DFT results

## hexagonal Nb$_{3}$Te$_{4}$ [P6$_{3}$/m], S-for-Te substitution (STe) (6-fold site), 1/16 substitution
DFT (r2SCAN) results
D(E) averaged from about 0.4 eV below to about 0.4 eV above E$_{F}$: 0.397 states/eV per atom

## NbV2Ga2 [C2/m], neutral V vacancy, 30-atom cell
DFT-PBEsol results
D(E) averaged from about 0.4 eV below to about 0.4 eV above E$_{F}$: 0.727 states/eV per atom

## trigonal SnPtLu [P31m], neutral antisite Sn on the Pt sublattice (SnPt) (next to 3 Lu and 6 Sn), supercell of 27 atoms
DFT (r2SCAN) results
D(E) averaged from about 0.4 eV below to about 0.4 eV above E$_{F}$: 0.291 states/eV per atom

## monoclinic Sn$_{3}$Ge$_{2}$Si$_{7}$ [Cm]
DFT (r2SCAN) results
D(E) averaged from about 0.4 eV below to about 0.4 eV above E$_{F}$: 0.078 states/eV per atom

## ZrPt6Zn5 [C2/m], neutral Zr-on-Pt antisite (next to 4 Pt, 7 Zn and 1 Zr), 36-atom cell
DFT (r2SCAN) results
D(E) averaged from about 0.4 eV below to about 0.4 eV above E$_{F}$: 0.296 states/eV per atom

## tetragonal Tl$_{2}$PdF$_{5}$ [P4/mmm]
DFT (r2SCAN) results
remark: doubtful: the k-mesh, or the interpolation on it, may be too coarse
D(E) averaged from about 0.4 eV below to about 0.4 eV above E$_{F}$: 0.097 states/eV per atom

## rhombohedral Cu$_{3}$W$_{3}$MoYO$_{12}$ [R-3]
DFT (r2SCAN) results
D(E) averaged from about 0.4 eV below to about 0.4 eV above E$_{F}$: 0.288 states/eV per atom
excess enthalpy over a mechanical mixture of Im-3 YW$_{4}$Cu$_{3}$O$_{12}$ and Im-3 YMo$_{4}$Cu$_{3}$O$_{12}$: -42.61 meV per atom

## MoSn5 [I4/mcm], neutral Mo-on-Sn antisite (9-fold site), 24-atom cell
DFT (r2SCAN) results
D(E) averaged from about 0.4 eV below to about 0.4 eV above E$_{F}$: 0.433 states/eV per atom

## trigonal BiIn$_{2}$Ni$_{2}$ [P3m1], Si-for-Bi substitution (SiBi), 1/6 substitution
DFT (r2SCAN) results
D(E) averaged from about 0.4 eV below to about 0.4 eV above E$_{F}$: 0.438 states/eV per atom

## hexagonal AlTa$_{4}$C$_{3}$ [P6$_{3}$/mmc], Ag-for-Al substitution (AgAl), 25% Ag-doped
rev-vdW-DF2 results
D(E) averaged from about 0.4 eV below to about 0.4 eV above E$_{F}$: 0.323 states/eV per atom

## AuAg2SiSe4 [I-42m]
SG4 results
D(E) averaged from about 0.4 eV below to about 0.4 eV above E$_{F}$: 0.473 states/eV per atom

## Ta5Nb4Pd [P4/mmm], neutral Ta vacancy (next to 8 Nb and 6 Ta), 40-atom cell
DFT (r2SCAN) results
D(E) averaged from about 0.4 eV below to about 0.4 eV above E$_{F}$: 1.070 states/eV per atom

## CoAl2 [P4/mmm], neutral Co vacancy, 24-atom cell
DFT-PBEsol results
D(E) averaged from about 0.4 eV below to about 0.4 eV above E$_{F}$: 0.471 states/eV per atom

## Y4CuSeS2 [P2/m], Te substituting for Se, 1 in 4
r2SCAN+SOC results
D(E) averaged from about 0.4 eV below to about 0.4 eV above E$_{F}$: 0.506 states/eV per atom

## cubic NiRhZrMg [F-43m], neutral antisite Rh on the Zr sublattice (RhZr), supercell of 32 atoms
SCAN results
D(E) averaged from about 0.4 eV below to about 0.4 eV above E$_{F}$: 0.640 states/eV per atom

## tetragonal AlPt$_{4}$Mg$_{2}$Si$_{3}$ [P-4m2], neutral antisite Si on the Mg sublattice (SiMg), supercell of 40 atoms
hybrid DFT (HSE06) results
D(E) averaged from about 0.4 eV below to about 0.4 eV above E$_{F}$: 0.329 states/eV per atom

## NiCo2Ge2 [Pmma]
DFT (r2SCAN) results
D(E) averaged from about 0.4 eV below to about 0.4 eV above E$_{F}$: 0.634 states/eV per atom

## monoclinic NbCaSi$_{2}$O$_{7}$ [C2], neutral O vacancy (VO) (site 2 of 4), supercell of 33 atoms
r2SCAN+D3(BJ)-ATM results
D(E) averaged from about 0.4 eV below to about 0.4 eV above E$_{F}$: 0.371 states/eV per atom

## tetragonal NiCrSrP$_{2}$ [I-4m2], neutral interstitial C (C$_{i}$), supercell of 25 atoms
hybrid DFT (HSE06) results
D(E) averaged from about 0.4 eV below to about 0.4 eV above E$_{F}$: 0.361 states/eV per atom

## trigonal Hf$_{2}$ScBa$_{3}$O$_{9}$ [P-3m1]
DFT-PBEsol results
D(E) averaged from about 0.4 eV below to about 0.4 eV above E$_{F}$: 0.626 states/eV per atom

## tetragonal In$_{4}$ScY$_{3}$ [P4/mmm]
hybrid DFT (HSE06) results
D(E) averaged from about 0.4 eV below to about 0.4 eV above E$_{F}$: 0.477 states/eV per atom

## tetragonal In$_{2}$Zr$_{9}$Mg [P4/mmm], neutral interstitial H (H$_{i}$), supercell of 24 atoms
HSE12s results
D(E) averaged from about 0.4 eV below to about 0.4 eV above E$_{F}$: 0.738 states/eV per atom

## δ′-Ti$_{2}$N, W-for-Ti substitution (WTi), 1/20 substitution
HISS results
D(E) averaged from about 0.4 eV below to about 0.4 eV above E$_{F}$: 0.329 states/eV per atom

## ScHf2Co4Si4 [C2/m], neutral Hf-on-Co antisite, 33-atom cell
r2SCAN+rVV10 results
D(E) averaged from about 0.4 eV below to about 0.4 eV above E$_{F}$: 0.516 states/eV per atom